HgTeCl in P1̄, two-dimensional crystal, layer count 4 by DFT-LDA → electron effective mass m* 0.17 m0
Cs2IrCl4Br2 in I4/mmm, (100) surface, 14.8 Å film by HSE06 hybrid DFT → max. atomic spin moment m_s 0.672 μB
B₃AlNAs₂P in Amm2 by DFT (PBEsol) → arithmetic mean of the Voigt and Reuss shear moduli 107.0 GPa, Young's modulus E in the Hill approximation 257.9 GPa, maximum phonon frequency at Γ (simulation cell) 757.0 cm^-1, ΔE_mix vs. Amm2 B₃AlNP₃ and Amm2 B₃AlNAs₃ 33.20 meV atom⁻¹, VRH Poisson's ratio 0.206, longitudinal acoustic velocity (polycrystalline average) 8.301 km s⁻¹
Ge₂N₂S in Cmc2₁ by optB88-vdW (remark: doubtful) → harmonic mean of the directional hole effective masses 0.954 m0
NiPt₃Y₂Ge₄ in C222, gallium incorporated on the germanium sublattice (GaGe) (site 2 of 3), 1 of 12 replaced by r2SCAN meta-GGA → density of states within about 0.4 eV of the Fermi energy 0.502 states/eV per atom
AgSrBa₂ in Pnma by DFT (PBEsol) → average volume per atom 43.8 Å^3/atom
TaSnS3Se in P3m1, Pb substituting for Sn, 1 in 4 by r2SCAN+rVV10 → density of states within about 0.4 eV of the Fermi energy 0.308 states/eV per atom
ordered W₀.₅Mo₀.₅S₂ in Cmm2, two-dimensional crystal, layer count 4 by DFT-LDA → calculated smallest direct gap 1.671 eV [observed: bulk W0.5Mo0.5S2 (alloy, P63/mmc): smallest direct gap 1.86 eV (300 K, A exciton transition energy, exciton binding not added)]
RuOs₃Ti₂Si₂ in Pn3̄m by MS-PBEl → ΔE_mix vs. Fm3̄m TiRu₂Si and Fm3̄m TiOs₂Si -0.975 meV atom⁻¹
GaCuZr in F4̄3m, neutral copper vacancy (VCu), calculated in a cell of 48 atoms by DFT (PBEsol) → density of states within about 0.4 eV of the Fermi energy 0.395 states/eV per atom
SnCuPd₂ in Pmmm, neutral tin antisite on the copper site (SnCu) (next to 2 Cu, 6 Pd and 4 Sn), 32-atom supercell, referenced to the pure elements by DFT (PBEsol) → formation energy 0.67 eV
(010)-oriented Ba₂SiO₄ surface in P2₁/m, 5.7 Å slab by DFT (PBEsol) → VBM depth below vacuum 4.47 eV
(010)-oriented WRb₂F₄Cl₂ surface in C2/m, 6.2 Å slab by DFT (PBEsol) → conduction band minimum below the vacuum level 2.31 eV
Sc6As5Te in C2/m by WC → density of states within about 0.4 eV of the Fermi energy 0.245 states/eV per atom
LaIrAl3 in I4mm by HSE06 hybrid DFT → density of states within about 0.2 eV of the Fermi energy 0.498 states/eV per atom
TaHfSi in P4/nmm by SCAN+rVV10 → formation energy -0.66 eV atom⁻¹
Ag₂AuPt in Pmm2, neutral silver vacancy (VAg) (next to 6 Ag, 2 Au and 4 Pt), calculated in a cell of 32 atoms by r2SCAN+D3(BJ)-ATM+SOC → density of states within about 0.4 eV of the Fermi energy 0.402 states/eV per atom
(100)-oriented NaCsPo surface in P4/nmm, 10.7 Å slab by HSE06 hybrid DFT → surface energy per unit area 0.24 J/m^2
Zr8C3N4O in R-3m by DFT (PBEsol) → density of states within about 0.4 eV of the Fermi energy 0.269 states/eV per atom
Nb2AlSb3 in P-4m2, Si substituting for Sb (8-fold site), 1 in 24 by SevenNet-0 (machine-learned potential) → substitution energy E_sub -0.90 eV
ZnRhCa in C2/m, silver incorporated on the zinc sublattice (AgZn), 1 of 12 replaced by SevenNet-l3i5 (machine-learned potential) → substitution energy E_sub 0.61 eV
Al₄Fe₅W in P4/mmm by DFT (PBEsol) → average volume per atom 11.8 Å^3/atom
Al₄InAs₂Sb₃ in Cm, neutral aluminum vacancy (VAl) (site 4 of 4), 30-atom supercell, referenced to the pure elements by PBEsol+D3(BJ) (remark: doubtful: it includes the strain energy of another functional's geometry) → formation energy 2.84 eV
TiZr₅N₆ in P3̄m1, hafnium incorporated on the titanium sublattice (HfTi), 1 of 4 replaced by DFT (PBEsol) → density of states within about 0.4 eV of the Fermi energy 0.330 states/eV per atom
ZnHgSTe in I2₁2₁2₁, neutral mercury vacancy (VHg), calculated in a cell of 32 atoms by HSE06 hybrid DFT → calculated largest eigenvalue gap in the neighborhood of the Fermi level 1.470 eV, calculated electronic gap between occupied and empty levels 1.470 eV
GaCo₆Fe₅ in Immm by PBEsol+DMFT → highest long-lived on-site d-electron moment in the paramagnetic (PM) phase 2.488 μB, largest instantaneous d-electron local moment 2.725 μB
Co₄RuNb in F4̄3m, aluminum incorporated on the cobalt sublattice (AlCo), 1 of 16 replaced by r2SCAN meta-GGA → density of states within about 0.4 eV of the Fermi energy 0.923 states/eV per atom, spin polarization P close to the Fermi level -48.36 %, total spin moment m_s of the cell 27.69 μB, max. atomic spin moment m_s 1.898 μB
Ni₂V₄P₃, (010)-oriented film, ~10 Å thick ({10-10} of the parent hexagonal lattice), outermost V replaced by W by r2SCAN meta-GGA → density of states within about 0.2 eV of the Fermi energy 0.642 states/eV per atom
(100)-oriented ordered In₀.₂Al₀.₈Sb surface in I4̄, 19.7 Å slab by DFT (PBEsol) → conduction band minimum below the vacuum level 4.22 eV
Co₂P₂O₇ in P2₁/c, neutral oxygen vacancy (VO) (site 1 of 4), calculated in a cell of 44 atoms by DFT (PBEsol) (remark: not the ground state) → total spin moment m_s of the cell 24 μB, max. atomic spin moment m_s 2.589 μB
TiMnO4 in I-4m2, (100) surface, 7.4 Å film by r2SCAN meta-GGA → magnetization M 0.50 Bohr magnetons per atom
(100)-oriented SnZrHf surface in P4/nmm, 4.1 Å slab by DFT (PBEsol) → work function φ 3.79 eV